Computed values

When Cu2IrNi (space group C2/m, No. 12) is calculated with PBEsol, the speed of sound (shear waves, polycrystal) is 2.570 km/s and the Debye temperature (elastic) is 376.2 K.